DFT results

Within DFT (r2SCAN), La6Pd16In7 [Fm-3m] is found to have a computed band gap of 0.0 eV.
Within DFT (r2SCAN), Ti<sub>3</sub>Pt<sub>25</sub> [P2/m] is found to have a magnetic moment of 0.0 μB/atom.
Ga<sub>7</sub>P<sub>7</sub>H<sub>3</sub>Cl<sub>3</sub> [Pmn2<sub>1</sub>] was studied in hybrid DFT (HSE06), where its computed band gap equals 2.6 eV.
Within DFT (r2SCAN), Eu<sub>3</sub>(BO<sub>3</sub>)<sub>2</sub> [C2/c] is found to have a largest local moment of 6.74 Bohr magnetons, a μ_0M_s of 1.65 T and a magnetic energy difference ΔE = E<sub>other</sub> − E<sub>FM</sub> (lowest-energy other order) of 5 meV per magnetic atom.
Y<sub>5</sub>Ni<sub>2</sub>Sb [I4/mcm] was studied in DFT (r2SCAN), where its volume per atom equals 24 Å³/atom.
Within DFT (r2SCAN), Mn<sub>3</sub>Fe<sub>3</sub>As<sub>2</sub>S [P-62m] is found to have a theoretical density of 6.80 g/cm3, a cohesive energy of 3.82 eV/atom and an electronic DOS g(E<sub>F</sub>) of 0.432 per eV per atom.
Ti<sub>2</sub>FeCo<sub>3</sub>GaGe [Cmme] was studied in DFT (r2SCAN), where its G equals 107 GPa and its E equals 268 GPa.
Within DFT (LDA), Zr3TaC4 [Pm-3m] is found to have a magnetic moment of 0.0 μB/atom.
the (112) Ti<sub>2</sub>RuAl surface [Pmma] was studied in DFT-PBEsol, where its vacuum work function equals 4.5 eV.
Within DFT (r2SCAN), Na2HgGeO4 [Pc] is found to have a theoretical density of 5.36 g/cm3, a decomposition energy (negative if stable) of 32 meV atom⁻¹ and a cohesive energy of 3.76 eV/atom.
Zr<sub>4</sub>O<sub>6</sub>(OH)<sub>4</sub>·H<sub>2</sub>O [C2/c] was studied in DFT (r2SCAN), where its magnetic moment equals 0.0 μB/atom.
Within hybrid DFT (HSE06), AgBi<sub>2</sub>TaO<sub>4</sub>(TeO<sub>3</sub>)<sub>2</sub> [P-1] is found to have a formation enthalpy of -1.4 eV/atom.